Computed values

r2SCAN+rVV10 predicts that a free-standing (110) film of 6 cation layers cut from tetragonal (P42/nmc) Hf0.5Zr0.5O2 (indexed on a 3.6 × 3.6 × 5.2 Å cell, Hf and Zr in alternate planes, in-plane lattice relaxed, with areas as cut, bare) (remark: not checked against measurements) has an average surface M–O_2c bond length of 2.03 angstrom, an average Bader charge of surface O_2c of -1.27 e, an average surface M–O_4c bond length of 2.23 angstrom and an average Bader charge of surface O_4c of -1.33 e.
r2SCAN+rVV10 gives a free-standing (111) slab of polar orthorhombic (Pca21) ZrO₂ with 5 cation layers (polar c axis, +3% in-plane biaxial strain, unpassivated) (remark: not checked against measurements) a mean M–(μ_2-O) bond distance on the face with positive bound charge of 2.03 angstrom, a ⟨q_Bader⟩ of O_2c at the positive polar surface of -1.28 e, a mean M–(μ_3-O) bond distance on the face with positive bound charge of 2.17 angstrom, a ⟨q_Bader⟩ of O_3c at the positive polar surface of -1.34 e, a mean M–(μ_4-O) bond distance on the face with positive bound charge of 2.23 angstrom and a ⟨q_Bader⟩ of O_4c at the positive polar surface of -1.35 e.
r2SCAN+rVV10 predicts that a free-standing (111) slab of polar orthorhombic (Pca21) HfO₂ with 5 cation layers (without surface passivation, polar axis along [001]) (remark: not checked against measurements) has an average bond length d_avg of O coordinated to 2 metal atoms at the surface with negative polarization charge of 1.98 angstrom, a ⟨q_Bader⟩ of O bound to 2 cations at the P− face of -1.25 e, an average bond length d_avg of O coordinated to 3 metal atoms at the surface with negative polarization charge of 2.13 angstrom, a ⟨q_Bader⟩ of O bound to 3 cations at the P− face of -1.33 e, an average bond length d_avg of O coordinated to 4 metal atoms at the surface with negative polarization charge of 2.19 angstrom and a ⟨q_Bader⟩ of O bound to 4 cations at the P− face of -1.33 e.